DFT results

alpha-aluminium oxide, S incorporated on the O sublattice (S_{O}), q = +4, S relaxed off-site to a vacancy–interstitial-like geometry, no electron–phonon scattering, defect density 1e20 cm⁻³, isotropic average; r2SCAN + T-matrix and Boltzmann transport (remark: this method missed its lab check on dopants that give free carriers; the defect's scattering is probably a little low); suppression of the phonon thermal conductivity at 300 K: 39 %; 1/κ_defective − 1/κ_pristine at 300 K: 16 m K/kW
rhombohedral IGZO (ZnInGaO4) in R3m, Gd incorporated on the Zn sublattice (Gd_{Zn}), ordered host, defect charge +1, defect density 1E20/cm³, carrier scattering of phonons omitted, direction-averaged; HSE06 (partly with r2SCAN force constants) + T-matrix and Boltzmann transport (remark: the same calculation in r2SCAN missed its lab check on dopants that give free carriers; the defect's scattering is probably a little low; the real, disordered material conducts heat much less well; probably a little high, from the phonon mesh); suppression of the phonon thermal conductivity at 300 K: 31 %; 1/κ_defective − 1/κ_pristine at 300 K: 18 m K/kW
c-indium sesquioxide, P in an interstitial position (P_{i}), N_defect = 1e20 cm^-3, charge state +5, free-carrier scattering omitted; HSE06 (partly with r2SCAN force constants) + T-matrix and Boltzmann transport (remark: the same calculation in r2SCAN missed its lab check on dopants that give free carriers; the defect's scattering is probably a little low; rough, as an atom is too loosely held to be harmonic); suppression of the phonon thermal conductivity at 300 K: 58 %; 1/κ_defective − 1/κ_pristine at 300 K: 110 m K/kW
β-carborundum, Co incorporated on the Si sublattice (Co_{Si}), uncharged, spin moment 1 μB per defect, 1e20 defects per cm³; r2SCAN + T-matrix and Boltzmann transport (remark: this method missed its lab check; leaves out scattering by the defect's spin or reorientation; rough, as its spin state depends on the k-points; rough, as a distortion around the defect is nearly unstable); suppression of the phonon thermal conductivity at 300 K: 83 %; 1/κ_defective − 1/κ_pristine at 300 K: 9.4 m K/kW
cubic magnesia (MgO) in Fm-3m, Ti incorporated on the Mg sublattice (Ti_{Mg}), defect charge +1, spin moment 1 μB, 1×10²⁰ defects per cm³, phonon-electron scattering not included; PBEsol (partly with r2SCAN force constants) + T-matrix and Boltzmann transport (remark: the same calculation in r2SCAN missed its lab check on dopants that give free carriers; the defect's scattering is probably a little low; leaves out scattering by the defect's spin or reorientation; sensitive to a small gap between the defect's levels); suppression of the phonon thermal conductivity at 300 K: 12 %; 1/κ_defective − 1/κ_pristine at 300 K: 2.5 m K/kW
diamond cubic elemental silicon, Ta in an interstitial position (Ta_{i}), charge state +2, 3 unpaired electrons, free-carrier scattering neglected, defect concentration 1 × 10²⁰ cm⁻³; r2SCAN + T-matrix and Boltzmann transport (remark: this method missed its lab check on dopants that give free carriers; leaves out scattering by the defect's spin or reorientation); suppression of the phonon thermal conductivity at 300 K: 71 %; 1/κ_defective − 1/κ_pristine at 300 K: 15 m K/kW
β-trisilicon tetranitride, Fe in an interstitial position (Fe_{i}), neutral defect with 2 unpaired electrons, concentration 1 × 10²⁰ cm⁻³, directionally averaged; PBEsol (partly with r2SCAN force constants) + T-matrix and Boltzmann transport (remark: the same calculation in r2SCAN missed its lab check; leaves out scattering by the defect's spin or reorientation; may not be converged in the phonon mesh; this method makes the pure crystal's conductivity far too high; a defect's relative effect may be much too large; rough, as an atom is too loosely held to be harmonic); suppression of the phonon thermal conductivity at 300 K: 41 %
zinc-blende aluminium phosphide, Cr incorporated on the Al sublattice (Cr_{Al}), charge state +1, 2 unpaired electrons, free-carrier scattering neglected, defect concentration 1 × 10²⁰ cm⁻³; r2SCAN + T-matrix and Boltzmann transport (remark: this method missed its lab check on dopants that give free carriers; the defect's scattering is probably a little low; leaves out scattering by the defect's spin or reorientation); suppression of the phonon thermal conductivity at 300 K: 37 %; 1/κ_defective − 1/κ_pristine at 300 K: 5.5 m K/kW
cubic aluminium antimonide, Hf incorporated on the Al sublattice (Hf_{Al}), N_defect = 1e20 cm^-3, charge state +1, free-carrier scattering omitted; PBEsol (partly with r2SCAN force constants) + T-matrix and Boltzmann transport (remark: the same calculation in r2SCAN missed its lab check on dopants that give free carriers; the defect's scattering is probably a little low); suppression of the phonon thermal conductivity at 300 K: 63 %; 1/κ_defective − 1/κ_pristine at 300 K: 42 m K/kW
m-hafnium dioxide, Au incorporated on the Hf sublattice (Au_{Hf}), q = -3, Au relaxed off-site to a vacancy–interstitial-like geometry, no electron–phonon scattering, defect density 1e20 cm⁻³, isotropic average; PBEsol (partly with r2SCAN force constants) + T-matrix and Boltzmann transport (remark: the same calculation in r2SCAN missed its lab check on dopants that give free carriers; the defect's scattering is probably a little low; the host's anharmonic force constants fit less well than usual); suppression of the phonon thermal conductivity at 300 K: 39 %; 1/κ_defective − 1/κ_pristine at 300 K: 50 m K/kW